Compound  Symmetry  System  Theory  Remark  Result
1T-Ta₂CS₂  -  r²SCAN geometry  r²SCAN  without dispersion, so weakly bound layers or chains may lie too far apart  product ρλ of resistivity and mean free path (constant mean free path, along a) 13.7 ×10⁻¹⁶ Ω m²; product ρλ of resistivity and mean free path (constant mean free path, along c) 437 ×10⁻¹⁶ Ω m²; product ρλ of resistivity and mean free path (constant mean free path, from the conductivity's mean over directions) 20.2 ×10⁻¹⁶ Ω m²
hexagonal SrGa₂  P6/mmm, #191  r²SCAN geometry  HSE06  -  product ρλ of resistivity and mean free path (constant mean free path, along a) 17.5 ×10⁻¹⁶ Ω m²; product ρλ of resistivity and mean free path (constant mean free path, along c) 39.3 ×10⁻¹⁶ Ω m²; product ρλ of resistivity and mean free path (constant mean free path, from the conductivity's mean over directions) 21.4 ×10⁻¹⁶ Ω m²
Pt3Sb2  Ibam  r2SCAN structure, axes c < a < b  r²SCAN  -  product ρλ of resistivity and mean free path (constant mean free path, along a) 27.7 ×10⁻¹⁶ Ω m²; product ρλ of resistivity and mean free path (constant mean free path, along b) 21.5 ×10⁻¹⁶ Ω m²; product ρλ of resistivity and mean free path (constant mean free path, along c) 21.6 ×10⁻¹⁶ Ω m²; product ρλ of resistivity and mean free path (constant mean free path, from the conductivity's mean over directions) 23.3 ×10⁻¹⁶ Ω m²
Heusler Ru₂NbAl  -  -  PBEsol  not checked against measurements; it has a gap in HSE06, so may be no metal  product ρλ of resistivity and mean free path (constant mean free path) 86.7 ×10⁻¹⁶ Ω m²